YScGa$_{2}$N$_{4}$ (space group P4mm) (with the lattice vectors of YScIn$_{2}$N$_{4}$) was studied in PBE (remark: doubtful: the gap is so narrow that the bands may be inverted), where its mean electron mass equals 0.09 electron masses.
rock-salt LiCl (space group Fm-3m) was studied in rSCAN, where its mean electron mass equals 0.46 electron masses.